DFT results

[r2SCAN meta-GGA] InGa2As3 (Pmm2), neutral Ga vacancy (site 3 of 3), 24-atom cell: mean radial shift ⟨Δr⟩ of the defect's first neighbours (negative if inward) = -0.198 Å, largest displacement of a host atom = 0.265 Å
[HSE06@PBE] ordered CdS0.2Te0.8 (Cm, monoclinic): computed largest Eg near the Fermi energy = 0.954 eV, computed gap between the highest occupied and lowest unoccupied levels = 0.954 eV
[MACE-MPA-0 (machine-learned potential)] Ba2Au3Cu (Fmmm, orthorhombic), neutral copper-on-gold antisite (site 1 of 2), 36-atom simulation cell, with respect to the elemental phases: formation energy E_f = 1.10 eV
[r2SCAN meta-GGA] ordered ZrIrAl1.5Ga0.5 (Cm, monoclinic): computed band gap = 0.00 eV
[GGA-PBEsol] Co4NiAl5 (P4/mmm, tetragonal) (remark: without LO-TO splitting): top zone-centre optical mode = 411 cm⁻¹
[optB86b-vdW] GeBi2S4 (R-3m), sheet, 2 layers: IP = 6.12 eV
[PET-OMat-S (machine-learned potential)] RuAgCu2 (P3m1, trigonal), (11-20) face, 6.6 Å thick: γ_surf = 1.43 J/m2
[HSE06 hybrid DFT] V6Mo (C2/m), (100) surface, 17.8 Å film: mean density of states in a window of roughly ±0.2 eV centred on EF = 0.959 states/eV per atom